Within PET-OMat-S (machine-learned potential), tin at the ruthenium position (SnRu) in hexagonal Ti4RuAlN2 [No. 187] (substituted fraction x = 1/4) is found to have a substitution energy of 0.09 eV.

Within r²SCAN+rVV10, nickel at the carbon position (NiC) in monoclinic Ag2CO3 (substituted fraction x = 1/6) (remark: doubtful: it includes the strain energy of another functional's geometry) is found to have a substitution energy of 3.86 eV.

Within r2SCAN, Au substituting for Pd (4-fold site) in Y2Pd3AgAl4 [C222] (1 in 9) is found to have a substitution energy of 0.26 eV.

Within PBEsol, Mn substituting for Co (next to 2 Co and 10 Cu) in Co2PtCu5 [Cmmm] (1 in 8) is found to have a substitution energy of -0.38 eV.

Gold at the magnesium position (AuMg) in orthorhombic MgZn3Si2O8 [No. 44] (substituted fraction x = 1/4) was studied in r2SCAN, where its substitution energy equals 7.81 eV.

Iron at the iridium position (FeIr) in tetragonal Sr2IrCoSi2 [No. 115] (substituted fraction x = 1/4) was studied in MS1 (remark: doubtful: it includes the strain energy of another functional's geometry), where its substitution energy equals 1.45 eV.

Within PBEsol, palladium at the iron position (PdFe) in D019 Fe3Ga (substituted fraction x = 1/18) is found to have a substitution energy of -0.08 eV.

Rhodium at the aluminum position (RhAl) (site 2 of 2) in D022 NbAl3 [No. 139] (substituted fraction x = 1/27) was studied in r2SCAN, where its substitution energy equals 0.23 eV.

Arsenic at the tellurium position (AsTe) in cubic Be3ZnTe4 [No. 215] (substituted fraction x = 1/32) was studied in PBEsol+D3(BJ) (remark: doubtful: it includes the strain energy of another functional's geometry), where its substitution energy equals 1.07 eV.

Within HSE06, titanium at the palladium position (TiPd) in MnP-type PdSi (substituted fraction x = 1/16) (remark: doubtful: it includes the strain energy of another functional's geometry) is found to have a substitution energy of 0.72 eV.

Within HSE06, Li substituting for Ag in PdAg3 [P63/mmc] (1 in 18) is found to have a substitution energy of -0.66 eV.

Within r2SCAN, bromine at the oxygen position (BrO) in tetragonal Ba2OTe [No. 129] (substituted fraction x = 1/8) (remark: doubtful) is found to have a substitution energy of 3.20 eV.

Strontium at the lanthanum position (SrLa) in orthorhombic La2Pt3GaSi4 [No. 21] (substituted fraction x = 1/6) was studied in PET-OMAD-S (machine-learned potential), where its substitution energy equals 0.99 eV.

Bromine at the tellurium position (BrTe) (next to 1 Ac, 3 Na and 2 Sb) in monoclinic Na2AcSbTe4 [No. 10] (substituted fraction x = 1/16) was studied in HSE06 (remark: doubtful: it includes the strain energy of another functional's geometry), where its substitution energy equals -0.63 eV.

Within HSE06, antimony at the tantalum position (SbTa) (site 3 of 3) in rhombohedral Ta5NbN3 [No. 146] (substituted fraction x = 1/20) is found to have a substitution energy of 3.59 eV.

Platinum at the zinc position (PtZn) in stannite Cu2ZnSiTe4 [No. 121] (substituted fraction x = 1/4) was studied in PBEsol (remark: doubtful), where its substitution energy equals 0.89 eV.